Simulation summary

r2SCAN meta-GGA gives Y6Pd4MgGa in I4/mmm a volumetric mass density of 6.448 g/cm³, an average distance from each atom to its closest neighbor of 3.014 Å, an a of 4.988 Å, a cell length c of 21.80 Å, a mean Mg–neighbor distance (14 nearest neighbors) of 3.346 Å and a mean Ga–neighbor distance (14 nearest neighbors) of 3.371 Å. GGA-PBEsol gives ZrU3S4Se4 in Pm a volumetric mass density of 8.647 g/cm³, an average distance from each atom to its closest neighbor of 2.750 Å, an a of 7.170 Å, a unit-cell parameter b of 3.947 Å, a cell length c of 8.478 Å and a cell angle beta (conventional cell) of 90.68 deg.